DFT results

2H-WSe2 (space group #194), interstitial H neighboring a Mo dopant on a W site, 2H polytype, at the measured lattice, charge +1, Cs symmetry, local vibrational mode: the 3rd highest of 3 found about its light atoms by DFT (r2SCAN) → H→D isotope shift of the defect's harmonic vibrational frequency -229.7 cm⁻¹, harmonic H/D frequency ratio with the defect's H replaced by D 1.408